Crystal	Symmetry	System	Theory	Remark	Calculated energy gap [eV]
K2RbAsF6	Fm-3m	-	MS-PBEl	-	4.5
PbNbNO2	P4/mmm	-	HSE06	-	0.5
Rb2AuBi	Cmcm, no. 63	-	HSE06	-	1.5
ordered Sn0.5Si0.125Ge0.375	R3m, no. 160	uniaxially strained by +1.5% along [0001]	HSE06	-	0.0
As2SO2	P1	P1 order with 56% unlike pairs	evGW@r²SCAN	-	5.1
NaAg3SnTe4	P-43m, no. 215	-	r2SCAN	-	0.0
Ag2BiSbO4	C2, no. 5	keeping the K2BiSbO4 lattice	evGW0@PBEsol	-	2.3
C18H16O4S2	P2_1/c, no. 14	at a pressure of 2 GPa	r²SCAN+D3(BJ)	doubtful: the cell isn't fully relaxed	2.7
Co2PtGaGe	Amm2	at 6 GPa	PBEsol+DMFT	-	0.0
Mn13CoIr2	P4/mmm, no. 123	-	HSE03	doubtful: it relaxed to a cell whose proportions differ from the given one's by over 8%	0.0
Ca2LaScCu2Se6	Pm, no. 6	-	revPBE0	-	2.1
PbAs2S4	R-3m, no. 166	-	HSE06	-	1.4